First-principles data

* NaLaNiWO6 (#11), substitutional Ca on the Na site, 1 in 4: r2SCAN total magnetization of the cell 7 Bohr magnetons, largest single-site spin moment (m_max) 1.600 Bohr magnetons